DFT results

crystal  symmetry  system  method  nearest-neighbour distance d_NN of Ca (neighbour: S), charge 0 [Å]  Ca displacement from the ideal lattice site, charge state 0 [Å]  nearest-neighbour distance d_NN of Ca (neighbour: S), charge -1 [Å]  Ca displacement from the ideal lattice site, charge state -1 [Å]
3R-MoS2  R3m  Ca on Mo's site  DD-RSH-CAM  2.62  0.02  2.61  0.03